With WC, we obtain for the (010) surface of Ag2SiTe3 [Cmc21] (7.6 Å film) an ionization potential of 5.15 eV.
Calculations on a (100)-oriented tetragonal Ag₂InGaTe₄ surface [I-42m] (slab thickness = 6.3 Å) with HISS yield an ionization potential of 5.40 eV.
Calculations on a neutral Ti-on-S antisite (3-fold site) in a sheet of TiS₃ (titanium trisulfide) (supercell size: 32 atoms) with HSE06 (remark: doubtful) yield an ionization potential of 5.20 eV.
Calculations on a (11-20)-oriented rhombohedral La₅As₄Bi surface [R-3m] (slab thickness = 4.4 Å) with HSE06 yield an ionization potential of 3.94 eV.